InAlPCl (space group R3m), on the lattice of AuAlPCl
functional: vdW-DF-cx
electronic density of states near the Fermi level (within about 0.2 eV): 0.136 states/eV per atom

BaSrNb2O6 (space group P4/mmm)
functional: LAK
remark: doubtful: it includes the strain energy of another functional's geometry
E_form: -3.14 eV atom⁻¹

Sr2ZnN2 (space group I4/mmm), +1% (001) biaxial strain
functional: GGA-PBEsol
ΔE vs. the undeformed cell: 1.351 meV/atom
average in-plane normal stress (+ tensile, − compressive): 1.363 GPa

CoNiCuAl3 (space group P3m1)
functional: GGA-PBE
remark: doubtful: it includes the strain energy of another functional's geometry
E_form: -0.45 eV atom⁻¹

TaWCo6 (space group P-6m2)
functional: GGA-PBEsol
E_form: -0.21 eV atom⁻¹

ordered In0.5Ga0.5Sb (space group P3m1), uniaxial [11-20] strain of -3%, laterally clamped
functional: PET-OMAD-S (machine-learned potential)
ΔE vs. the undeformed cell: 6.579 meV/atom
uniaxial tensile stress (negative in compression): -2.297 GPa

Ga4SeS3 (space group P-6m2)
functional: PET-OMat-S+D3(BJ) (machine-learned potential)
E_form: -0.67 eV atom⁻¹

Li2PbMgP2O8 (space group P-3), uniaxial strain ∥ [11-20]: -1.6%
functional: CHGNet 0.3.0 (machine-learned potential)
ΔE vs. the undeformed cell: 0.729 meV/atom
uniaxial tensile stress (negative in compression): -1.282 GPa

Ta3Fe3S8 (space group R-3m), cell parameters taken from Ru3Fe3S8
functional: GGA-PBEsol
remark: doubtful
net magnetization: 0.20 μB/atom

CuHgSBr (space group Pmma), +1% biaxial strain in the (100) plane
functional: GGA-PBE
largest Cu–ligand distance in the first coordination shell: 2.794 angstrom
lattice strain Δd/d_0 of the (100) planes: -1.303 %

Ba2YCu5S6 (space group C2/m), -0.75% (100) biaxial strain
functional: MACE-MPA-0 (machine-learned potential)
ΔE vs. the undeformed cell: 0.810 meV/atom
average in-plane normal stress (+ tensile, − compressive): -0.843 GPa

rutile tin(IV) oxide
functional: GLLB-SC
orientationally averaged effective hole mass (harmonic average): 1.754 m_0